ZnMgLa2S5 [#36]; r2SCAN meta-GGA; avg. Bader charge (La): 1.94 e; avg. Bader charge (Mg): 1.71 e; avg. Bader charge (Zn): 0.93 e; avg. Bader charge (S): -1.30 e
BaLa2Co3O9 [P-3]; r2SCAN+U; DOS(E_F): 0.083 per eV per atom